C8H4Cl2N2 [C2/c] (at 4 GPa) was studied in PBEsol0, where its calculated energy gap equals 3.60 eV.
C6H6AlIO2 [P-1, No. 2] was studied in r²SCAN+D3(BJ), where its calculated energy gap equals 3.23 eV.
Zr4As3O [Cmmm, No. 65] was studied in HSE06 hybrid DFT, where its calculated energy gap equals 0.00 eV.
Zr3VC3N [R3m, No. 160] was studied in DFT (PBEsol), where its calculated energy gap equals 0.00 eV.
Within r²SCAN+SOC, C6F2N4S2 [P21/c, No. 14] (at 6 GPa) is found to have a calculated energy gap of 0.88 eV.
Within HSE06 hybrid DFT, Pd4Pt4Si3Ge [I4mm, No. 107] is found to have a calculated energy gap of 0.00 eV.
Within r2SCAN meta-GGA, CaTi2O5 [P-1] is found to have a calculated energy gap of 3.30 eV.
Within r²SCAN-L, K4NiO4 [C2/m, No. 12] (no spin) is found to have a calculated energy gap of 0.00 eV.
Pb4As2O [I4mm] was studied in DFT-LDA, where its calculated energy gap equals 0.00 eV.
Within r²SCAN-L, B2 NiTi (at 4 GPa) is found to have a calculated energy gap of 0.00 eV. As measured, NiTi (austenite, Pm-3m) at ambient pressure has a band gap of 0 eV (metallic, no gap).
C14H12O8S4 [P-1] (+3.6% uniaxial strain along [100]) was studied in r2SCAN meta-GGA, where its calculated energy gap equals 1.00 eV.
CoB [Pnma] (+1.5% biaxial strain in the (100) plane) was studied in TM, where its calculated energy gap equals 0.00 eV. Experimentally, unstrained CoB (Pnma) has a band gap of 0 eV (a metal, no gap).
Within PBEsol+SOC, Pd2Ga [I4/mcm, No. 140] is found to have a calculated energy gap of 0.00 eV.
Within HSE06 hybrid DFT, ZnWN2 [P63mc, No. 186] (at 10 GPa) is found to have a calculated energy gap of 0.50 eV.
Within HSE06 hybrid DFT, Sc2SnGeO5 [P3m1] is found to have a calculated energy gap of 0.47 eV.
CoGeF4 [C2/c, No. 15] (at 3 GPa) was studied in DFT (PBEsol), where its calculated energy gap equals 0.41 eV.